First-principles data

[r2SCAN with HSE06 band edges] Sr4AlNbO8 (space group P21/c), F incorporated on the O sublattice (FO), site 4e at 0.16 0.7 0.02 (remark: further charges may be stable): unpaired-electron count n_unp at a net charge of +1 = 0.00, unpaired-electron count n_unp at a net charge of 0 = 1
[r2SCAN+rVV10] CaMnBi2(100) surface (space group P4/nmm), CaMnBi2-terminated, with CaMnBi2 beneath: outward shift δz of outer Ca atoms with respect to mid-slab = -0.21 Å, outward shift δz of outer Mn atoms with respect to mid-slab = -0.43 Å, outward shift δz of outer Bi atoms with respect to mid-slab = 0.19 Å
[HSE06] HfZrO4(001) surface (space group P-4m2), O-terminated, with Hf beneath, from the bulk band edges: electron affinity = 3.10 eV
[r2SCAN+rVV10] InSe3 (space group P1): shortest interlayer contact = 3.28 Å
[HSE06] YP3O9(10-1) surface (space group P21/m), terminated by 2 O, with 2 O beneath, from the bulk band edges: electron affinity = 1.84 eV
[r2SCAN with HSE06 band edges] CaTa2O(P4O13)(P2O7) (space group C2/m), Cl on O's site, site 4i at 0.28 0 0.46 (remark: further charges may be stable): ZPL for capture of a valence-band hole (initial charge state 0) = 3.64 eV, Franck–Condon shift for hole capture at charge 0 = 0.96 eV, mean phonon energy ħω for hole capture at q = 0 = 109 meV, S (Huang–Rhys, lower bound) for h⁺ capture at q = 0 = 8.8, classical barrier ΔE_b for non-radiative hole capture in the 0 charge state = 1.88 eV, emission peak energy for radiative hole capture in charge state 0 = 2.68 eV
[r2SCAN+rVV10] Hf2AsSe2 (space group R-3m): energy of exfoliation = 21.2 meV/Å^2, E_exfol/atom = 52 meV per atom, Fermi-level DOS of the isolated layer = 0.27 per eV per atom, monolayer work function = 5.00 eV, out-of-plane distance between a layer's outermost nuclei = 6.28 Å
[HSE06] antiferroelectric PbZrO3, O self-interstitial (O_{i}) (remark: From another starting structure this defect rearranged the whole cell, so a lower form exists, its energies are upper limits, and its levels may be wrong): transition level ε(2+/0) measured from the VBM = 0.56 eV, transition level ε(2+/0) measured down from the CBM = 3.33 eV, transition level ε(0/2-) measured from the VBM = 1.52 eV, transition level ε(0/2-) measured down from the CBM = 2.37 eV